Simulation summary

With rev-vdW-DF2, we obtain for the CHC(C)NH adsorbate on the Co/Si-terminated CoSi2(110) facet a shortest C-Si distance (adsorbate C, surface Si) of 1.85 Å, a shortest C-Co distance (adsorbate C, surface Co) of 2.07 Å, a shortest N-Si distance (adsorbate N, surface Si) of 1.83 Å, a shortest N-Co distance (adsorbate N, surface Co) of 2.05 Å, a longest C–C bond in the adsorbed species of 1.48 Å and an intramolecular C–H bond length of the adsorbed species of 1.10 Å.
With PBEsol, we obtain for wurtzite-type GaN with lutetium substituted on 33.3% of the cation sites ((0001) film, +2% biaxial strain, one Ga32Lu16N48 SQS, lowest-barrier unconstrained switching path found, 48 f.u.) (remark: not checked against measurements) a polarization reversal barrier of 63.0 meV per formula unit.
Calculations on a freestanding 1.07-nm-diameter nanowire oriented along the [110] direction of cubic ZrN [Fm-3m] (Zr12N12 per period, 24 atoms in total) with PBEsol on rescaled r²SCAN geometries (remark: another spin state competes) yield a g(E_F), electronic density of states per atom at the Fermi level of 0.439 states/(eV atom).
With HSE06 on r²SCAN geometries, we obtain for an H atom (neighbours In at 1.83 Å (which has 4 O), Zn at 1.99 Å (4 O); nearest O at 2.49 and 2.53 Å) at an O vacancy with one H 2.8 Å away (charge -1; as H on metal; the missing O was bonded to 1 In, 1 Ga and 2 Zn; the metals nearest to the vacant site are Ga at 1.5 Å, In at 1.8 Å, Zn at 2.7 Å, Zn at 2.9 Å and Zn at 3.0 Å) in amorphous In-Ga-Zn oxide (In:Ga:Zn = 3:1:2) (remark: such values missed their lab check, which had only other elements; a learned potential made the glass; it may ionize in a larger cell; metals trap two of the electrons, and in HSE06 such forms are almost never as stable as charge +1) an electric quadrupole coupling constant C_Q of the ²H nucleus of 0.041 MHz and an EFG tensor asymmetry of 0.52.
With r2SCAN, we obtain for an O atom (bonded to 2 In and 1 Ga; 3.60 Å from the defect) at an O vacancy with one H 2.1 Å away (charge -1; as H on metal; the missing O was bonded to 2 In and 1 Ga; the metals nearest to the vacant site are Ga at 1.5 Å, In at 1.7 Å, In at 2.3 Å, Ga at 3.8 Å and In at 3.9 Å) in amorphous In-Ga-Zn oxide (In:Ga:Zn = 2:1:1) (remark: such values missed their lab check; a learned potential made the glass; metals trap two of the electrons, and in HSE06 such forms are almost never as stable as charge +1) a ¹⁷O quadrupolar coupling constant C_Q of 3.74 MHz and an EFG tensor asymmetry of 0.18.
With HSE06 on r²SCAN+rVV10 geometries, we obtain for Sc/V co-doped tetragonal HfO2 (P42/nmc) with 6.25% Sc and 6.25% V on the cation sites (0 GPa, Hf28Sc2V2O64 quasirandom supercell, single configuration) (remark: the same calculation in r2SCAN+rVV10 missed its lab check; the tetragonal cell is distorted, and is tetragonal only on average) a relative energy (polar Pca2_1 phase = 0) of -2.4 meV per formula unit.
With r2SCAN, we obtain for cleavage on the (01-12) plane of SiO2 [P3121] (α-quartz structure, cut between atomic planes 0.23 Å apart, with O outermost on one side and Si on the other) (remark: may depend on the slab's thickness; the indices depend on the axes' setting, which may be turned 180° about c from the usual one) a largest local moment μ_max in the unrelaxed, widely separated halves of 0.73 μ_B.
With HSE06 (relaxed in HSE06), we obtain for hydrogen interstitial (H_i) in amorphous Sn-Zn oxide with Sn:Zn = 1:2 (154-atom model no. 1) (remark: a learned potential made the glass; the activation energy is too high, to judge by measurements on In-Ga-Zn oxides) a minimax barrier for long-range diffusion starting at the lowest-energy site, charge state +1 of 1.29 eV.
Calculations on CoCl2 + CH4 → CoH(CH3)Cl2 (gas phase, oxidative addition) with r²SCAN-D4//ωB97X-D3(BJ) (remark: the same calculation in ωB97M-V missed its lab check on transition metals' reaction enthalpies; spin-contaminated; a species has a lower, rearranged form) yield a ΔH of reaction at 298 K of 132.2 kJ mol⁻¹.
With harmonic transition-state theory on optB88-vdW//rev-vdW-DF2, we obtain for the reaction MoCp2* → Mo(cyclo[CCHCHCHCH])(Cp)* + H* on Si-terminated Mo5Si3(110) (remark: the same calculation in rev-vdW-DF2 missed its lab check on barriers) a log10 of the rate constant of the forward reaction in s⁻¹ at 200 °C of 10.9, a log10 of the rate constant of the forward reaction in s⁻¹ at 300 °C of 11.4, a log10 of the rate constant of the forward reaction in s⁻¹ at 400 °C of 11.7 and a log10(k_rev/s⁻¹) at 300 °C, per site at unit coverages of 3.7.
Calculations on monolayer boron phosphide on a polar monolayer of α-In2Se3-type Ga2S3 (2×2 on √3×√3 cells, rotated by 30°, the polar layer strained to fit, as the polar layer's dipole switches from away from boron phosphide to toward it) with HSE06 on r²SCAN+rVV10 geometries (remark: not checked against measurements) yield a change in the valence band offset (boron phosphide's edge minus the polar layer's) of -1.451 eV and a change in the mean electrostatic potential at boron phosphide's atoms relative to the polar layer's of 1.457 V.
With r2SCAN, we obtain for vacancy-mediated migration of Re in orthorhombic TiSi [Pnma] (replacing titanium, paired with a titanium vacancy, with b < c < a) a Bader atomic charge of rhenium in the transition-state configuration of -0.81 e, a Re magnetic moment at the saddle point of 0 μ_B, a saddle-point relaxation volume of 4.9 Å³, a minimum Re-Si distance at the transition state of 2.32 Å and a minimum Re-Ti distance at the transition state of 2.55 Å.
With optB88-vdW//rev-vdW-DF2, we obtain for Ru(CH2CHCH2)2(cod) adsorbed on Ru(0001) precovered with 7.5 O per nm² (1.59 nm² cell, cod: 1,5-cyclooctadiene) (remark: the same calculation in rev-vdW-DF2 missed its lab check on clean surfaces; it may split as it lands) an adsorption energy difference from the bare surface (positive if weaker) of -0.20 eV.
With transition-state theory with Eckart tunneling on CCSD(T)//ωB97X-D3(BJ), we obtain for the gas-phase protolysis Al(CH3)I2 + HI → AlI3 + CH4 (remark: the same calculation in ωB97M-V missed its lab check on rates; its basis overbinds saddles with such heavy atoms, so the barrier is probably too low) a log₁₀ of the rate coefficient in cm³ molecule⁻¹ s⁻¹ at 100 °C in the high-pressure limit of -17.8, a log₁₀ of the rate coefficient in cm³ molecule⁻¹ s⁻¹ at 200 °C in the high-pressure limit of -17.0, a log₁₀ of the rate coefficient in cm³ molecule⁻¹ s⁻¹ at 300 °C in the high-pressure limit of -16.5 and a log₁₀ of the rate coefficient in cm³ molecule⁻¹ s⁻¹ at 400 °C in the high-pressure limit of -16.1.
With RPBE//rev-vdW-DF2, we obtain for the reaction Ti(N(CH3)2)2Cl2* → Ti(N(CH3)2)2Cl* + Cl* on Si-terminated C54-TiSi2(111) precovered with 8.8 Si per nm² (slab area 1.36 × 10⁻¹⁴ cm² per cell) (remark: DFT didn't follow the whole path; it binds differently on the clean surface) a transition-state destabilisation relative to the clean surface, both energies referenced to the gas (positive = less stable) of 0.02 eV.
With finite-field PBEsol, we obtain for those unreacted N-H bonds that were held in place (5 per cell) around the step N-H* + MoO2Cl2 → N-MoO2Cl* + HCl on AlN(10-10) with all Al on-top sites singly occupied by NH2 and all N on-top sites by H (computational cell 0.9 nm² in area) (remark: not checked against measurements; the product may have lower forms; each bond is taken as a local mode) a post-reaction IR intensity summed over their stretching modes, with the field perpendicular to the surface of 110 km/mol.
Calculations on an O atom (in C2H5O; bonded to C, and to Hf of the surface; accepting an H bond from O) of reacted EtOH (split into C2H5O (on Hf) and H (on O)) on pristine surface of amorphous HfO2 (areal coverage of 0.84 per square nanometer) with r²SCAN ΔSCF on r²SCAN+rVV10 geometries (remark: its lab check passed, but had no case like this; one small patch, and a learned potential made the glass; other products may be lower) yield an O 1s core-level binding energy (CLBE, from the surface's pre-adsorption vacuum level, aligned to one measured peak) of 536.39 eV, an O 1s core-level shift with respect to the substrate line of 0.79 eV, a ΔBE_initial(O 1s) vs. substrate peak of 0.08 eV and a final-state relaxation term in BE(O 1s) − BE(substrate O 1s) of 0.71 eV.
With ωB97M-V//ωB97X-D3(BJ), we obtain for the gas-phase dissociation Te(NH2)(OtBu)⁺ → Te(OtBu)⁺ + NH2 (remark: not checked against measurements) a ΔE_diss(0 K) of 2.75 eV.
Calculations on a surface Ta atom (bonded to 10 Ta, and to 2 C of the adsorbate; 0.1 Å above the adsorbate-free surface's top heavy atom) beside reacted hexafluorobutadiene (split into 4 × F (on Ta) and C4F2 (on Ta)) on pristine tantalum (110) substrate (areal coverage of 0.81 per square nanometer) with r²SCAN ΔSCF on r²SCAN+rVV10 geometries (remark: its lab check passed, but had no case like this; other products may be lower) yield a Ta 4f7/2 BE (vs. E_F, one-point calibration to experiment) of 22.16 eV, a Ta 4f7/2 core-level shift with respect to the substrate line of 0.59 eV, a ΔBE_initial(Ta 4f7/2) vs. substrate peak of 0.62 eV and a final-state relaxation term in BE(Ta 4f7/2) − BE(substrate Ta 4f7/2) of -0.03 eV.
Calculations on a Zn atom (bonded to 4 O; 3.09 Å from the defect) at an O vacancy (charge +2; the missing O was bonded to 1 In, 2 Ga and 1 Zn; nearest metals In at 2.3 Å, Ga at 2.3 Å, Ga at 2.4 Å, Zn at 2.9 Å and Ga at 3.0 Å) in In-Ga-Zn oxide (amorphous, 3:2:1 metal atomic ratio) with r2SCAN (remark: such values missed their lab check; a learned potential made the glass) yield a C_Q(⁶⁷Zn) of 35.5 MHz and an EFG tensor asymmetry of 0.57.
Calculations on AlH(CH3)I adsorbed on the Al/Cu-terminated (001) surface of η2-CuAl, indexed with b < c < a with RPBE//rev-vdW-DF2 (remark: the same calculation in rev-vdW-DF2 missed its lab check on binding energies) yield a harmonic-oscillator adsorption free energy at 10 Pa, 200 °C of -0.06 eV, a harmonic-oscillator adsorption free energy at 10 Pa, 300 °C of 0.22 eV and a harmonic-oscillator adsorption free energy at 10 Pa, 400 °C of 0.49 eV.
With PBE0-D3(BJ)//ωB97X-D3(BJ), we obtain for the gas-phase dissociative ionization e⁻ + ScCl2(OtBu) → ScCl(OtBu) + Cl⁺ + 2 e⁻ (remark: not checked against measurements) a thermodynamic threshold (T = 0 K) of 18.18 eV.
Calculations on heavily chlorine-doped ZnTe (F-43m, 1.1×10²¹ dopant atoms/cm³ on 6.25% of the tellurium sites) (neutral dopants in a periodic supercell, lattice constants fixed at the undoped r2SCAN+rVV10 values, without SOC) with TASK on r²SCAN geometries (remark: not checked against measurements) yield a shift of the lowest split CBM level upon doping of -0.402 eV, a spectral weight of the lowest sublevel of the split CBM of 83 %, a conduction band edge shift ΔE_c on doping (second-lowest split level) of 0.752 eV and a spectral weight carried by the second-lowest level arising from the conduction-band-edge splitting of 11 %.
Calculations on Rh(CH2CHCH2)3 adsorbed on Rh(211) with an O precoverage of 7.9 nm⁻² (slab area 1.78 × 10⁻¹⁴ cm² per cell) with rev-vdW-DF2 yield a d_min(Rh_ads-Rh_surf) of 2.75 Å, a shortest C-Rh distance (adsorbate C, surface Rh) of 2.10 Å, a longest Rh-C bond length in the adsorbate of 2.32 Å and a longest C–C bond in the adsorbed species of 1.49 Å.
With r²SCAN molecular dynamics, we obtain for one impact of a neutral 50 eV Ar atom on adsorbate-free TiN(100) (incidence angle 0°, b = 0.63 Å from the topmost N and b = 1.49 Å from Ti 0.2 Å below the top, T_slab = 0 K, depth below the uppermost host atom, negative above) (remark: one trajectory, not a mean) a potential energy gain after 245.9 fs of 14.92 eV and a potential energy gain after 370.6 fs of 10.90 eV.
Calculations on a freestanding 0.67-nm-thick (10-11)-oriented thin film of hexagonal Ti [P6_3/mmc] (6-atomic-layer slab, Ti-terminated on both sides with an unrelaxed first interlayer spacing of 0.37 Å) with r2SCAN (remark: this method missed its lab check on elements' work functions; magnetic here, unlike the bulk, perhaps spuriously) yield a work function of 4.06 eV.
Calculations on the reaction Si2H6* → 2 SiH3* on Ni/Si-terminated NiSi(111) precovered with 1.9 dmap per nm² (1.54 nm² cell, dmap: 1-dimethylamino-2-propoxide) with harmonic transition-state theory on optB88-vdW//rev-vdW-DF2 (remark: the same calculation in rev-vdW-DF2 missed its lab check on clean surfaces' barriers; the layer has a lower arrangement that the search missed) yield a log10(k_rev/s⁻¹) at 300 °C, per site at unit coverages of -5.8 and a base-10 logarithm of the reaction probability per incident gas molecule at 300 °C, if not blocked by the layer of -6.2.
With RPBE, we obtain for cubic Ni [Fm-3m] (stretched along [211], otherwise unconstrained) (remark: not checked against measurements; in PBEsol an instability sets in before the peak) an engineering tensile strain at peak stress of 20 %.
Calculations on the aqueous cleavage of the Si-O bond of Si(OH)3-OSi(OH)3 (a cluster model of SiO2) by H3PO4 (4 further explicit waters, etchant at 1 mol/L, associative path) with ωB97M-V/SMD//B3LYP-D4 (remark: this method missed its lab check; the change with temperature is unreliable) yield a Gibbs energy of activation at 80 °C taken as the largest increase from the reactants or any preceding minimum of 88.4 kJ mol⁻¹, a common logarithm of the transition-state theory (TST) rate per bond per second in 1 molar etchant at 80 °C of -0.2, a Gibbs energy of activation at 160 °C taken as the largest increase from the reactants or any preceding minimum of 108.0 kJ mol⁻¹ and a common logarithm of the transition-state theory (TST) rate per bond per second in 1 molar etchant at 160 °C of -0.1.
Calculations on the 96 O atoms in In-Ga-Zn oxide (amorphous, 1:3:2 metal atomic ratio) (no defects, quench #6) with LAK on r²SCAN geometries (remark: such values missed their lab check; a learned potential made the glass) yield an avg. ¹⁷O QCC magnitude (C_Q, all sites) of 3.88 MHz, an average magnitude of C_Q(¹⁷O) for the 59 O atoms bonded to 3 metals of 4.58 MHz and an average magnitude of C_Q(¹⁷O) for the 37 O atoms bonded to 4 metals of 2.76 MHz.
Calculations on a Ti interstitial in 2H-MoTe2 [P6_3/mmc] (best-case growth conditions for incorporation, μ_Ti = -1.79 eV with the elemental standard state as zero) with r²SCAN+rVV10 with HSE06 band edges (remark: a lower state may be missing; not checked against measurements) yield a formation energy in the +4 charge state with the Fermi level at the valence band maximum of 2.19 eV, a formation energy in the +3 charge state with the Fermi level at the valence band maximum of 1.88 eV, a formation energy in the +2 charge state with the Fermi level at the valence band maximum of 1.78 eV, a formation energy in the +1 charge state with the Fermi level at the valence band maximum of 2.55 eV, a formation energy in the 0 charge state with the Fermi level at the valence band maximum of 2.43 eV and a formation energy in the -1 charge state with the Fermi level at the valence band maximum of 3.41 eV.
With DD-PBE0 on HSE06 geometries, we obtain for the Cu–S complex (Cu_Zn–S_O) in ZnO (charge +1, spin 1, about Cs symmetry, nucleus: S with 1 Cu at 2.24 Å and 3 Zn at 2.29 Å, part of the defect, 2.24 Å from the atom with the most spin) (remark: the isotropic part lacks core polarization) a ³³S Fermi contact hyperfine coupling of 15.6 MHz and an anisotropic ³³S hyperfine parameter b (A∥ = a + 2b) of 19.5 MHz.